Calculated properties

| formula | system | theory | remark | energy relative to the polar o-phase (Pca2_1) [meV per formula unit] |
|---|---|---|---|---|
| antipolar orthorhombic (Pbca) HfO2 with Sc on 6.25% of the cation sites and Mo on 3.12% of the cation sites | stress-free, one quasi-random Hf29Sc2MoO64 cell | HSE06 on r²SCAN+rVV10 geometries | not checked against measurements | -8.7 |